Computed values

## Mg₃Zr₄N₇ (Cmmm)
DFT (PBEsol) results
shear modulus of elasticity: 152 GPa
Young's modulus: 369 GPa

## MgFeV₄O₁₂ (C2/c)
r2SCAN+U results
volume per atom: 14 Å³ per atom

## ordered LiIn₀.₅Al₀.₅(0001) (R3̄m)
DFT (r2SCAN) results
E_surf: 0.6 J/m^2

## Be₂W₃O₈ (P6₃mc)
hybrid DFT (HSE06) results
computed direct gap E_g^dir: 2.81 eV
computed E_g^SOC: 2.67 eV

## CoFe₃Rh₈O₁₆ (P4̄m2), gap: HSE06, wavelength: 496, thickness: 200
r2SCAN+U with independent particles and HSE06's gap, where absorption reaches 1 per μm results
remark: by direct transitions alone, 0.08 eV above the indirect gap
E(α = 1 μm⁻¹): 2.07 eV

## ScGeTe (P4/nmm)
r2SCAN+rVV10 results
formation energy from the elements: -0.9 eV per atom

## Sb₃O₃(BO₃) (P6₃/m)
hybrid DFT (HSE06) results
static dielectric constant: 12

## BaRu2O6 (P-31m)
DFT (r2SCAN) results
theoretical density: 5.38 g/cm^3
decomposition energy ΔE_d (compound minus competing phases): -36 meV per atom
energy of cohesion: 5.17 eV per atom

## CaAg₂(O₂)Br₂ (C2/m)
r2SCAN+rVV10 results
volume per atom: 19 Å³ per atom

## RbAuAl2Te4 (P-1)
hybrid DFT (HSE06) results
computed direct gap E_g^dir: 2.61 eV

## Ru₂TiGe (P4/mmm)
DFT (r2SCAN) results
formation energy from the elements: -0.6 eV per atom

## NaYMg₂S₄ (P3̄m1), temperature: 300
Boltzmann equation in PET-MAD, on a structure that the potential relaxed and DFT didn't results
fractional contribution of the wave-like channel to κ_ph at T = 300 K from the BTE using a machine-learning potential (MLP): 2.00 %
fraction of the scattering of heat-carrying phonons arising from four-phonon (4ph) processes at 300 K in a Boltzmann transport calculation with a machine learning interatomic potential (MLIP): 11.0 %
phonon mean free path at 50% cumulative lattice thermal conductivity at 300 K (BTE, machine-learning potential): 26.2 nm
300 K lattice thermal conductivity (LTC) along a from the Peierls–Boltzmann equation using a machine-learned potential: 9.63 W/m-K
κ_lat along the b axis at 300 K from the phonon Boltzmann equation with a machine-learned potential: 9.63 W/m-K
κ_L along c at 300 K (MLIP-BTE): 2.70 W/m-K

## NaAl4W3Re4O27 (Pmc21)
DFT (r2SCAN) results
formation energy from the elements: -2.3 eV per atom

## ZnGaNOF₆(101) (Pnma)
r2SCAN+rVV10 results
ionization potential (IP): 7.7 eV

## LaCu₂Al₃ (P6/mmm)
DFT (r2SCAN) results
theoretical density: 5.45 g/cm^3
decomposition energy ΔE_d (compound minus competing phases): -13 meV per atom
energy of cohesion: 4.23 eV per atom
N(E_F): 0.30 per eV per atom

## SnF₃ (R3̄)
hybrid DFT (HSE06) results
computed direct gap E_g^dir: 4.73 eV
computed E_g^SOC: 4.44 eV